* W2Mo2STe7 (space group P3m1, no. 156), V_Te^0 (site 5 of 7), supercell of 36 atoms: rVV10 total spin magnetic moment of the cell 2.01 μ_B, largest atomic spin magnetic moment 0.588 μ_B
* Ga5AlP5Sb (space group Pmm2, no. 25), Sn_P (site 2 of 5), 1-in-20 replacement: LDA (remark: doubtful) total spin magnetic moment of the cell 0.000 μ_B, largest atomic spin magnetic moment 0.000 μ_B
* MgBe2Zn2S5 (space group R3m, no. 160), Al_Zn (site 2 of 2), 1-in-6 replacement: r²SCAN (remark: doubtful) total spin magnetic moment of the cell 0.000 μ_B, largest atomic spin magnetic moment 0.000 μ_B
* ZnTe (space group F-43m, no. 216), Pt_Zn, 1-in-16 replacement: WC (remark: doubtful: the moment doesn't fit the electron count, so bands are partly filled on this k-mesh) total spin magnetic moment of the cell 0.885 μ_B, largest atomic spin magnetic moment 0.334 μ_B